When a surface Ge atom (bonded to 3 Ge, and to N of the adsorbate; 0.7 Å below the adsorbate-free surface's top heavy atom) beside intact adsorbed NH3 on Ge(100)-p(2×2) (clean, buckled dimers) (θ = 0.78 nm⁻²) is calculated with r2SCAN ΔSCF on r2SCAN+rVV10 geometries (remark: a 3p hole stands in for the 3d one), the core-level Ge 3d5/2 binding energy (from the vacuum level of the adsorbate-free surface, calibrated to one measured line) is 34.25 eV, the core-level Ge 3d5/2 binding-energy shift (relative to the substrate's own line) is 0.45 eV, the initial-state part of the Ge 3d5/2 shift (relative to the substrate's own line) is 0.28 eV and the final-state (screening) part of the Ge 3d5/2 shift (relative to the substrate's own line) is 0.17 eV.

We ran r2SCAN ΔSCF on r2SCAN+rVV10 geometries on a surface Ge atom (bonded to 2 Si and Ge, and to S of the adsorbate; 0.5 Å below the adsorbate-free surface's top heavy atom) beside reacted SF6 (split into F3S (on Ge), F (on Ge) and 2 × F (on Si)) on bare Si0.5Ge0.5(100), with buckled dimers (p(2×2)) (coverage 0.82 per nm²) (remark: its lab check passed, but had no case like this; one random arrangement of the alloy; a 3p hole stands in for the 3d one; other products may be lower) and found that its core-level Ge 3d5/2 binding energy (from the vacuum level of the adsorbate-free surface, calibrated to one measured line) is 34.43 eV, its core-level Ge 3d5/2 binding-energy shift (relative to the substrate's own line) is 0.51 eV, its initial-state part of the Ge 3d5/2 shift (relative to the substrate's own line) is 0.36 eV and its final-state (screening) part of the Ge 3d5/2 shift (relative to the substrate's own line) is 0.15 eV.